Calculated properties

When Rb2NaCrO4 (P21, #4) is calculated with r2SCAN+U, the saturation magnetization is 0.084 T.
When Ca2Pt4Sn3Sb (P-4m2, #115) is calculated with DFT (r2SCAN), the principal EFG component Vzz at the Ca site is 0.36 ×10²¹ V/m², the electric field gradient asymmetry η at the calcium nucleus is 0.89, the Ca quadrupolar coupling magnitude is 0.355 MHz, the highest Ca NQR frequency is 0.070 MHz, the principal EFG component Vzz at the Sb site is -13.2 ×10²¹ V/m² and the electric field gradient asymmetry η at the antimony nucleus is 0.00.